NbV2O6 (P1) by r2SCAN+U and HSE06 (remark: signs depend on the cell's orientation) => piezoelectric tensor component e31 -1.00 C/m2, piezoelectric tensor component e32 -0.34 C/m2, piezoelectric tensor component e33 -0.72 C/m2, piezoelectric tensor component e34 -0.33 C/m2, piezoelectric tensor component e35 -0.28 C/m2, piezoelectric tensor component e36 0.06 C/m2
SiO2 (Cc) by r2SCAN (remark: signs depend on the cell's orientation) => piezoelectric tensor component e11 0.10 C/m2, piezoelectric tensor component e12 -0.13 C/m2, piezoelectric tensor component e13 -0.03 C/m2, piezoelectric tensor component e15 0.07 C/m2, piezoelectric tensor component e24 -0.06 C/m2, piezoelectric tensor component e26 -0.13 C/m2
ZnSiAsP (I212121) by r2SCAN (remark: signs depend on the cell's orientation) => piezoelectric tensor component e14 0.04 C/m2, piezoelectric tensor component e25 0.04 C/m2, piezoelectric tensor component e36 0.12 C/m2
Ba3SrSi8O8N8 (P1, no. 1) by r2SCAN (remark: signs depend on the cell's orientation) => piezoelectric tensor component e21 0.02 C/m2, piezoelectric tensor component e22 0.12 C/m2, piezoelectric tensor component e23 0.01 C/m2, piezoelectric tensor component e24 0.08 C/m2, piezoelectric tensor component e25 -0.06 C/m2, piezoelectric tensor component e26 -0.03 C/m2
Li8N2Se (I41md) by r2SCAN (remark: signs depend on the cell's orientation) => piezoelectric tensor component e15 0.61 C/m2, piezoelectric tensor component e31 0.27 C/m2, piezoelectric tensor component e33 -0.13 C/m2
NiCoTeO6 (P42nm) by PBEsol+U (remark: signs depend on the cell's orientation) => piezoelectric tensor component e15 0.14 C/m2, piezoelectric tensor component e31 -0.04 C/m2, piezoelectric tensor component e33 -0.04 C/m2
TiVO4 (Cm, no. 8) by r2SCAN+U and HSE06 (remark: signs depend on the cell's orientation) => piezoelectric tensor component e11 0.17 C/m2, piezoelectric tensor component e12 -0.43 C/m2, piezoelectric tensor component e13 -0.12 C/m2, piezoelectric tensor component e15 -0.11 C/m2, piezoelectric tensor component e24 -0.23 C/m2, piezoelectric tensor component e26 -0.64 C/m2
Zn2FeSbO6 (R3, no. 146) by r2SCAN+U and HSE06 (remark: signs depend on the cell's orientation) => piezoelectric tensor component e11 -0.01 C/m2, piezoelectric tensor component e14 -0.07 C/m2, piezoelectric tensor component e15 -0.21 C/m2, piezoelectric tensor component e22 0.13 C/m2, piezoelectric tensor component e31 -0.41 C/m2, piezoelectric tensor component e33 0.63 C/m2
Ba4As2O (I4mm, no. 107) by r2SCAN+rVV10 and r2SCAN (remark: signs depend on the cell's orientation) => piezoelectric tensor component e15 0.55 C/m2, piezoelectric tensor component e31 -0.28 C/m2, piezoelectric tensor component e33 0.79 C/m2
Fe2ScSnO6 (P1, no. 1) by r2SCAN+U and HSE06 (remark: signs depend on the cell's orientation) => piezoelectric tensor component e11 0.13 C/m2, piezoelectric tensor component e12 -0.04 C/m2, piezoelectric tensor component e13 0.05 C/m2, piezoelectric tensor component e14 -0.38 C/m2, piezoelectric tensor component e15 0.06 C/m2, piezoelectric tensor component e16 -0.09 C/m2
MgBe2S3 (Cc, no. 9) by r2SCAN (remark: signs depend on the cell's orientation) => piezoelectric tensor component e31 -0.02 C/m2, piezoelectric tensor component e32 0.02 C/m2, piezoelectric tensor component e33 -0.12 C/m2, piezoelectric tensor component e35 -0.06 C/m2
Sn2B2O5 (P1) by r2SCAN (remark: signs depend on the cell's orientation) => piezoelectric tensor component e21 0.12 C/m2, piezoelectric tensor component e22 -0.08 C/m2, piezoelectric tensor component e23 0.02 C/m2, piezoelectric tensor component e24 0.04 C/m2, piezoelectric tensor component e25 -0.02 C/m2, piezoelectric tensor component e26 -0.14 C/m2
SnSb2Se5 (P1, no. 1) by r2SCAN+rVV10 and r2SCAN (remark: signs depend on the cell's orientation) => piezoelectric tensor component e11 -0.05 C/m2, piezoelectric tensor component e12 0.00 C/m2, piezoelectric tensor component e13 0.02 C/m2, piezoelectric tensor component e14 0.09 C/m2, piezoelectric tensor component e15 -0.02 C/m2, piezoelectric tensor component e16 0.03 C/m2
InGeMoO6 (P42nm) by r2SCAN+U and HSE06 (remark: signs depend on the cell's orientation) => piezoelectric tensor component e15 0.72 C/m2, piezoelectric tensor component e31 -0.03 C/m2, piezoelectric tensor component e33 -0.51 C/m2
WMoTe2Se2 (P-6m2) by r2SCAN+rVV10 and r2SCAN (remark: signs depend on the cell's orientation) => piezoelectric tensor component e22 0.15 C/m2
La3Si2O7Cl3 (P2_1, no. 4) by r2SCAN (remark: signs depend on the cell's orientation) => piezoelectric tensor component e14 0.13 C/m2, piezoelectric tensor component e16 -0.21 C/m2, piezoelectric tensor component e21 -0.39 C/m2, piezoelectric tensor component e22 -0.55 C/m2, piezoelectric tensor component e23 -0.45 C/m2, piezoelectric tensor component e25 0.11 C/m2
SnV3O8 (Cm, no. 8) by r2SCAN+U and HSE06 (remark: signs depend on the cell's orientation) => piezoelectric tensor component e11 0.58 C/m2, piezoelectric tensor component e12 0.10 C/m2, piezoelectric tensor component e13 -0.11 C/m2, piezoelectric tensor component e15 -0.16 C/m2, piezoelectric tensor component e24 0.34 C/m2, piezoelectric tensor component e26 1.33 C/m2
AgCd2GaTe4 (I-42m, no. 121) by r2SCAN+rVV10 and r2SCAN (remark: signs depend on the cell's orientation) => piezoelectric tensor component e14 -0.11 C/m2, piezoelectric tensor component e36 -0.02 C/m2
Au3SbS3 (R3c, no. 161) by r2SCAN (remark: signs depend on the cell's orientation) => piezoelectric tensor component e15 -0.29 C/m2, piezoelectric tensor component e22 -0.05 C/m2, piezoelectric tensor component e31 -0.51 C/m2, piezoelectric tensor component e33 -0.79 C/m2
ZnGa2SiAs4 (I-42m, no. 121) by r2SCAN (remark: signs depend on the cell's orientation) => piezoelectric tensor component e14 0.14 C/m2, piezoelectric tensor component e36 0.19 C/m2
HfTiO4 (hafnium titanate) (P2_12_12, no. 18) by r2SCAN (remark: signs depend on the cell's orientation) => piezoelectric tensor component e14 -0.44 C/m2, piezoelectric tensor component e25 -0.41 C/m2, piezoelectric tensor component e36 0.49 C/m2
ZnTiSb2O6 (P1, no. 1) by r2SCAN (remark: signs depend on the cell's orientation) => piezoelectric tensor component e11 3.15 C/m2, piezoelectric tensor component e12 0.94 C/m2, piezoelectric tensor component e13 -0.66 C/m2, piezoelectric tensor component e14 -0.88 C/m2, piezoelectric tensor component e15 1.61 C/m2, piezoelectric tensor component e16 -1.18 C/m2
BaNb2F12 (P1, no. 1) by r2SCAN (remark: signs depend on the cell's orientation) => piezoelectric tensor component e11 0.14 C/m2, piezoelectric tensor component e12 -0.07 C/m2, piezoelectric tensor component e13 -0.01 C/m2, piezoelectric tensor component e14 -0.03 C/m2, piezoelectric tensor component e15 -0.03 C/m2, piezoelectric tensor component e16 0.03 C/m2
InAl3Sb4 (P-43m, no. 215) by r2SCAN+rVV10 and r2SCAN (remark: signs depend on the cell's orientation) => piezoelectric tensor component e14 -0.08 C/m2